Computed values

gaseous Ru(EtCp)Me(CO)⁺, doublet, cation of: carbonyl(ethylcyclopentadienyl)(methyl)ruthenium by ωB97X-D3(BJ) -> Hirshfeld charge on Ru 0.51 e, total Hirshfeld charge of the C2H5C5H4 fragment 0.41 e, sum of Hirshfeld atomic charges over the CH3 ligand -0.01 e, sum of Hirshfeld atomic charges over the CO ligand 0.09 e, spin population (Hirshfeld) of the ruthenium atom 0.76, Hirshfeld spin population on the ethylcyclopentadienyl ligand 0.12
a-SiO2 with an OH site density of 4.1 sites/nm², inhibitor layer of CF3C2H4SH (bound by CF3C2H4SH + OH* → C3H4SF3* + H2O), in-plane cell area 1.45 nm², areal density of 0.7 molecules/nm² by r²SCAN+rVV10 (remark: one patch of a glass that a learned potential made; the slab has a lower form; this layer may not form) -> HOMO level of the slab relative to vacuum -6.86 eV, LUMO energy of the slab relative to the vacuum level -2.06 eV
Si-terminated bare CoSi2(111) surface (outermost trilayer Si-Co-Si), F atom (bonded to Si of the surface; one of 3 alike) of reacted SF4 (split into FS (on Co and Si) and 3 × F (on Si)), surface coverage 0.91 nm⁻² by r²SCAN ΔSCF on r²SCAN+rVV10 geometries (remark: its lab check passed, but had no case like this; other products may be lower) -> F 1s BE (vs. EF, one-point calibration to experiment) 684.81 eV
amorphous In-Ga-Zn oxide (In:Ga:Zn = 1:1:2), O atom (neighbours Ga at 1.87 Å (which has 4 O), Zn at 2.01 Å (4 O), Ga at 2.15 Å (5 O), In at 2.22 Å (5 O)), defect-free, quenched sample 3, 1 eV broadening, energy scale calibrated to ZnO's measured peak by LAK with a full core hole on r²SCAN geometries (remark: such values missed their lab check; a learned potential made the glass) -> E_onset (O K-edge, σ = 0.25 Mb) 532.34 eV, O K-edge XAS centroid (528–548 eV) 538.61 eV, X-ray absorption peak energy Ep (O K edge, 1st of 3 peaks) 534.3 eV, O K-edge XAS peak position (peak 2 of 3) 536.2 eV, energy of the 3rd of 3 peaks in the O K-edge XAS spectrum 538.1 eV
initially bare amorphous HfO2, after replacing 5.0 O per nm² by 2 Br each, 1.20 nm² cell by r²SCAN+rVV10 (remark: a rebuilt layer, which a real surface needn't reach; one patch of a glass that a learned potential made) -> E_VBM − E_vac for the upper half of the slab -7.34 eV, E_CBM − E_vac for the slab's top half -4.16 eV
Si-C bond breaking by aqueous F⁻/NH4⁺ etchant in the SiF3-CH3 cluster model of low-k carbon-doped oxide, 3 additional explicit water molecules, 1 M preassociated etchant, associative pathway by PBE0-D3(BJ)/SMD//B3LYP-D4 (remark: this method missed its lab check) -> Gibbs energy change ΔG for forming the prereaction complex from the separated reactants at 25 °C 24.6 kJ mol⁻¹, Gibbs free energy of the first transition state (Si-F bond formation) relative to the separated reactants at 25 °C 30.7 kJ mol⁻¹, Gibbs free energy of the first intermediate (adduct) relative to the separated reactants at 25 °C 0.7 kJ mol⁻¹, G(TS2) − ΣG(isolated reactants) for the Si–O bond-forming step at 25 °C 37.3 kJ mol⁻¹, G(INT2, adduct) − G(separated reactants) at 25 °C 37.7 kJ mol⁻¹, Gibbs energy of the third transition state relative to the separated reactants (Si-C breaks and H transfer, 25 °C) 125.6 kJ/mol
the gas-phase dissociative ionization e⁻ + AlBr3(PMe3) → AlBr2(PMe3) + Br⁺ + 2 e⁻ by B2GP-PLYP-D3(BJ)//ωB97X-D3(BJ) (remark: not checked against measurements) -> minimum energy thermochemically required for the reaction at 0 K 16.21 eV
a-GaZnO (Ga:Zn = 1:5), O atom (bonded to 1 Ga and 3 Zn; 2.61 Å from the defect) at an O vacancy (charge 0; the missing O was bonded to 1 Ga and 3 Zn; nearest metals Zn at 1.3 Å, Zn at 1.6 Å, Zn at 1.8 Å, Ga at 2.3 Å and Zn at 3.3 Å) by r2SCAN (remark: such values missed their lab check; a learned potential made the glass) -> NQCC C_Q for ¹⁷O -3.20 MHz, η (EFG) 0.17
wurtzite GaN in P63mc, N on Ga's site, charge +3, spin 1/2, about Cs symmetry, nucleus: Ga with 4 N at 1.94 to 1.96 Å, 4.73 Å from the atom with the most spin, mean of 2 alike by HSE06 -> site spin magnetisation (Voronoi-cell integration) 0.003 electrons, PAW-sphere p spin population of the atom 0.003 electrons, d-orbital spin population in the atom's PAW sphere 0.001 electrons
a single Mo adatom on Ta(110) with Sn in a quarter of its top layer by r²SCAN+rVV10 (remark: not checked against measurements; the added element's arrangement is assumed) -> activation energy for adatom hopping along the easiest direction 1.483 eV, adatom–surface atom exchange barrier, Eex 1.033 eV
H-covered Si(001)-2×1, strained by −1.5% in its plane, reaction C (second layer) + Si (top layer) → C (top layer) + Si (second layer) (direct exchange between the top two layers; the two bonded atoms swap places directly, with no adatom or vacancy to help), 2.29 nm² cell by transition-state theory on r²SCAN+rVV10 (remark: not checked against measurements; a spin crossing wasn't calculated; a structure isn't fully relaxed; its electronic state is in doubt) -> base-10 logarithm of the barrier-crossing rate constant in s⁻¹ at 400 °C -10.0, base-10 logarithm of the barrier-crossing rate constant in s⁻¹ at 600 °C -4.6, base-10 logarithm of the barrier-crossing rate constant in s⁻¹ at 800 °C -1.2, base-10 logarithm of the barrier-crossing rate constant in s⁻¹ at 1000 °C 1.2
hafnium disilicide (HfSi2) in Cmcm, No. 63, V_Hf-V_Si divacancy by PBEsol (remark: the same calculation in r2SCAN missed its lab check on diffusion in compounds; a lower path may exist) -> Em (∥ a) 2.26 eV, total activation enthalpy of diffusion along [100], ΔHf + ΔHm, at stoichiometry and 300 °C 4.24 eV, migration barrier along c 2.10 eV, defect formation energy plus migration barrier along the c axis, stoichiometric crystal at 300 °C 4.09 eV